Calculated properties

| formula | space group | system | method | remark | result |
|---|---|---|---|---|---|
| cubic HfV<sub>2</sub>O<sub>7</sub> | Pa-3 | Cl<sub>O</sub>, 24d (0.06, 0.7, 0.41), at the defect's most favourable chemical potentials | r2SCAN with HSE06 band edges | further charges may be stable | defect formation energy at mid-gap 0.11 eV |
| trigonal Sr<sub>5</sub>Ta<sub>4</sub>O<sub>15</sub> | P-3c1 | n-type conduction | r2SCAN + spin-orbit coupling | - | (S²σ/τ)_max at T = 300 K 7.2 ×10¹⁰ W/(m K² s); (S²σ/τ)_max at T = 600 K 20 ×10¹⁰ W/(m K² s); (S²σ/τ)_max at T = 900 K 32 ×10¹⁰ W/(m K² s) |
| La3Au2 | C2/m | - | DFT-r2SCAN | - | average Bader volume per La atom 28.7 Å³; average Bader volume per Au atom 33.9 Å³ |
| Ca5Au2 | C2/c | 197Au Mössbauer spectrum | DFT-r2SCAN | - | ΔE<sub>Q</sub>(Au) 1.10 mm/s; electric field gradient (EFG) V<sub>zz</sub> at gold nuclei 9.85 ×10²¹ V/m²; η of the EFG at Au 0.56 |